Simulation summary

compound  case  theory  remark  result
decomposition of surface-bound CH<sub>2</sub>OH to surface-bound CHOH and H on Ru(0001) with 3.9 coadsorbed O atoms per nm²  slab area 1.02 × 10⁻¹⁴ cm² per cell  RPBE//rev-vdW-DF2  not checked against measurements  ΔE<sub>rxn</sub> (species adsorbed separately) -0.12 eV
the reaction SiH3OC(CH3)(CHC(CH3)(O))* → acac* + SiH3* on Mo(111)  acac: acetylacetonate  rev-vdW-DF2  not checked against measurements; a lower, chelated state may have been missed  ΔE<sub>rxn</sub> (species adsorbed separately) -1.77 eV
methylated amorphous SiO2 (a model of SiOCH), with 2.8 Si-CH3 and 1.4 OH per nm², carrying the product of C-H* + RuO4 → C-(RuO4·H)*  reaction RuO2(OH)(μ-O)* + H2 → RuHO2(μ-O)* + H2O, 1.45 nm² of surface per supercell  r²SCAN+rVV10  not checked against measurements; one patch of a glass that a learned potential made; the gaseous product is hardly bound there; the slab may have a lower form  ΔE, separated reactants → adsorbed products 0.23 eV